Formula & Space group & Case & Theory & Result \\
\hline
Nb3B2 & P4/mbm & (101) surface & DFT (PBEsol) & surface energy 3.5 J/m² \\
Y$_{11}$FeAl$_{20}$O$_{48}$ & F222 & - & DFT (r2SCAN) & density 4.52 g/cm³; energy above competing phases 18 meV/atom; cohesive energy 6.71 eV/atom \\